Calculated properties

The etch step Cl(g) → Cl (on its neighbour Si), with none of the surface's bonds parted (the first reaction of Cl• near the Si-Si back bond of (*O)(*Si)(*SiCl)SiCl; O inserted in one of its back bonds) on Si(100)-(2×1) passivated with one Cl per dimer atom (two per dimer) (in-plane supercell area: 1.18 nm2) was studied in r2SCAN+rVV10 (remark: this method missed its lab check on barriers; another bond may react more easily; its electronic state is in doubt; semilocal DFT tends to lower or remove radicals' barriers; the etchant has already bound at the start; the path was followed in a higher electronic state; the saddle may be that of another motion), where its activation barrier from the start of the path equals 0.21 eV.